Calculated properties

## CdRb2Se2O6 in R-3m, As on the O site (AsO), 1 in every 24 substituted
PBEsol results
net spin magnetisation per cell: 1 μB
maximum local spin moment: 0.383 μB

## stannite HgCu2GeS4, Co on the Hg site (CoHg), 1 in every 4 substituted
r²SCAN results
net spin magnetisation per cell: 3 μB
maximum local spin moment: 2.369 μB

## K3NO3 in I4cm, Sr substituting for K (6-fold site), 4.17% Sr
r²SCAN results
net spin magnetisation per cell: 1 μB
maximum local spin moment: 0.104 μB

## IrRuTaMg in F-43m, neutral antisite Ta on the Ru sublattice (TaRu), supercell size: 32 atoms
r²SCAN results
remark: doubtful: the moment doesn't fit the electron count, so bands are partly filled on this k-mesh
net spin magnetisation per cell: 2.359 μB
maximum local spin moment: 1.087 μB

## CuFrCl3 in C2/c, O on the Cl site (OCl) (5-fold site), 1 in every 18 substituted
r²SCAN results
net spin magnetisation per cell: 5 μB
maximum local spin moment: 0.634 μB

## scheelite-type MoCaO4, Lu on the Ca site (LuCa), Lu doping level: 12.5%
r2SCAN+rVV10 results
net spin magnetisation per cell: 1 μB
maximum local spin moment: 0.226 μB

## B4 ZnO, Pd on the Zn site (PdZn), 1 in every 18 substituted
r2SCAN+rVV10 results
net spin magnetisation per cell: 2 μB
maximum local spin moment: 1.147 μB

## Li2CoGeS4 in Pc, Cu substituting for Co, 1 in 4
r2SCAN+rVV10 results
net spin magnetisation per cell: 10 μB
maximum local spin moment: 2.420 μB

## W2YLiO8 in P2/c, Hg on the Li site (HgLi), 1 in every 4 substituted
r²SCAN results
net spin magnetisation per cell: 1 μB
maximum local spin moment: 0.214 μB

## In3GaAs3Sb in P1, neutral As interstitial, 32-atom cell
PBEsol results
net spin magnetisation per cell: 1 μB
maximum local spin moment: 0.179 μB

## Li4K2AsSb in Pmm2, Si on the Sb site (SiSb), 1 in every 4 substituted
PBEsol results
remark: doubtful: the moment doesn't fit the electron count, so bands are partly filled on this k-mesh
net spin magnetisation per cell: 0.778 μB
maximum local spin moment: 0.218 μB

## TlK2SbCl6 in R3, neutral K vacancy (VK) (site 1 of 2), supercell size: 30 atoms
r2SCAN+D3(BJ) results
remark: doubtful: the moment doesn't fit the electron count, so bands are partly filled on this k-mesh
net spin magnetisation per cell: 0.778 μB
maximum local spin moment: 0.156 μB